First-principles data

PBE0 gives Si2O3(OH)2·2H2O [No. 9] a band gap by PBE0 of 8.21 eV.